| compound | case | functional | remark | result |
|---|---|---|---|---|
| (110)-oriented silicon with hydrogen surface termination outside the reaction site | band of the Ge-H stretch of GeH bonded to two Ge (one mode per cell) at the reacting site after the step GeH3* → GeH* + H2(g) (at two bonded surface atoms (Ge-GeH3 and Ge-H)), 1.3 nm² cell | r2SCAN+rVV10 | the product may have lower forms | ⟨d⟩ of the stretching bonds 1.584 Å; Cartesian interatomic force constant along the bond 13.1 eV/Å² |
| NH2/NH-terminated β-Si3N4(0001) (6.0 NH2 nm⁻², 6.0 NH nm⁻²) | band of the symmetric C-H stretch of CH3 bonded to C (mixed with the symmetric C-H stretch of CH2 bonded to two C; one mode per cell) at the reacting site after the step N-H* + Si(nPr)Cl3 → N-Si(nPr)Cl2* + HCl, 1.5 nm² cell | r2SCAN+rVV10 | the product may have lower forms | ⟨d⟩ of the stretching bonds 1.094 Å; Cartesian interatomic force constant along the bond 29.5 eV/Å²; contribution of the assigned motion to the band 62 % |
| hydroxylated MgO(111), with 13.1 bridging OH per nm² | band of the O-H stretch of hydrogen-bonded OH bonded to three Mg (2 modes per cell) at the reacting site after the step O-H* + MoO2Cl2 → O-MoO2Cl* + HCl, 0.9 nm² cell | DFT (PBEsol) | the product may have lower forms | ⟨d⟩ of the stretching bonds 0.975 Å |
| α-cristobalite SiO2(101) with 4.9 single silanols per nm² | band of the Si-O stretch of OH bonded to In and Si (mixed with the motion of the slab's own bonds; one mode per cell) at the reacting site after the step O-H* + InMe3 → O-InMe2* + CH4, 1.6 nm² cell | DFT (PBEsol) | the product may have lower forms | ⟨d⟩ of the stretching bonds 1.667 Å |
| hydroxylated monoclinic HfO2(-111) slab carrying 2.3 bridging and 2.3 terminal OH groups per square nanometer | band of the Hf-O stretch of OH bonded to Hf and Zn (mixed with the skeletal bend at Zn bonded to C and two O; one mode per cell) at the reacting site after the step O-H* + ZnEt2 → O-ZnEt* + C2H6, 1.3 nm² cell | DFT (PBEsol) | the product may have lower forms | ⟨d⟩ of the stretching bonds 2.084 Å |
| bare AlN(10-10) | band of the antisymmetric C-H stretch of CH3 bonded to Si (the higher in wavenumber of 2 such; 2 modes per cell) at the reacting site after the step SiMe3(NMe2) → SiMe3* + NMe2*, 0.9 nm² cell | DFT (PBEsol) | the product may have lower forms | ⟨d⟩ of the stretching bonds 1.101 Å |
| (110)-oriented germanium with hydrogen surface termination outside the reaction site | band of the Ge-P stretch of PH2 bonded to Ge (mixed with the motion of the slab's own bonds; one mode per cell) at the reacting site after the step PH3(g) → PH2* + H* (at two bonded surface atoms (bare Ge and bare Ge)), 1.4 nm² cell | r2SCAN+rVV10 | the product may have lower forms | ⟨d⟩ of the stretching bonds 2.344 Å; Cartesian interatomic force constant along the bond 8.1 eV/Å² |
| Ru(0001) with no preadsorbed species | band of the Si-C stretch of CH3 bonded to Si (mixed with the rock of CH3 bonded to Ru and Si; one mode per cell) at the reacting site before the step Cl* + SiMe3* → SiMe3Cl (earlier: SiMe3Cl dissociates at its bond to Cl), 1.0 nm² cell | r2SCAN+rVV10 | - | ⟨d⟩ of the stretching bonds 1.889 Å; Cartesian interatomic force constant along the bond 12.3 eV/Å²; contribution of the assigned motion to the band 57 % |